* reaction SbCl2Br(g) → SbClBr(g) + Cl(g): ωB97M-V//ωB97X-D3(BJ) (remark: not checked against measurements) bond dissociation energy at 0 K 3.30 eV
* gas-phase dissociation SnMe3(NSi2H6) → SnMe3 + NSi2H6: PBE0-D3(BJ)//ωB97X-D3(BJ) (remark: not checked against measurements) bond dissociation energy at 0 K 3.64 eV
* gas-phase dissociation Hf(OEt)4 → Hf(OEt)3 + OEt: B2GP-PLYP-D3(BJ)//ωB97X-D3(BJ) (remark: not checked against measurements; a structure keeps a stray imaginary mode) bond dissociation energy at 0 K 5.16 eV
* gas-phase dissociation GeF4(NCMe) → GeF4 + MeCN, NCMe: acetonitrile: B2GP-PLYP-D3(BJ)//ωB97X-D3(BJ) (remark: not checked against measurements) bond dissociation energy at 0 K 0.32 eV
* reaction TeI4(g) → TeI3(g) + I(g): r2SCAN-D4//ωB97X-D3(BJ) (remark: not checked against measurements) bond dissociation energy at 0 K 1.04 eV
* gas-phase dissociation InH3(NMe3) → InH2(NMe3) + H: r2SCAN-D4//ωB97X-D3(BJ) (remark: not checked against measurements) bond dissociation energy at 0 K 3.06 eV
* reaction BBrI(g) → BI(g) + Br(g): PBE0-D3(BJ)//ωB97X-D3(BJ) (remark: not checked against measurements) bond dissociation energy at 0 K 3.25 eV
* the gas-phase dissociation HfCp2(OH)2 → HfCp2(OH) + OH: ωB97M-V//ωB97X-D3(BJ) (remark: not checked against measurements) bond dissociation energy at 0 K 4.85 eV
* the gas-phase dissociation GeH3(tBu) → GeH3 + tBu: B2GP-PLYP-D3(BJ)//ωB97X-D3(BJ) (remark: not checked against measurements) bond dissociation energy at 0 K 2.98 eV
* loss of SiH3 from TeH(SiH3) to give TeH in the gas phase: ωB97M-V//ωB97X-D3(BJ) (remark: not checked against measurements) bond dissociation energy at 0 K 2.63 eV
* gas-phase dissociation BH3(NCMe) → BH3 + MeCN, NCMe: acetonitrile: B2GP-PLYP-D3(BJ)//ωB97X-D3(BJ) (remark: not checked against measurements) bond dissociation energy at 0 K 0.80 eV
* reaction SO2I2(g) → SOI2(g) + O(g): CCSD(T)//ωB97X-D3(BJ) (remark: not checked against measurements) bond dissociation energy at 0 K 3.95 eV
* reaction SnI2(g) → SnI(g) + I(g): r2SCAN-D4//ωB97X-D3(BJ) (remark: not checked against measurements) bond dissociation energy at 0 K 2.67 eV
* the gas-phase dissociation Co(CO)2(NO)(OH2) → Co(CO)2(OH2) + NO: ωB97M-V//ωB97X-D3(BJ) (remark: not checked against measurements; spin-contaminated) bond dissociation energy at 0 K 1.73 eV
* gas-phase dissociation Mo(dmae)2 → Mo(dmae) + dmae, dmae: 2-dimethylaminoethoxo: PBE0-D3(BJ)//ωB97X-D3(BJ) (remark: not checked against measurements; a ground state's spin is unsure) bond dissociation energy at 0 K 4.86 eV
* the gas-phase dissociation SiF(NH2) → SiF + NH2: B2GP-PLYP-D3(BJ)//ωB97X-D3(BJ) (remark: not checked against measurements) bond dissociation energy at 0 K 4.58 eV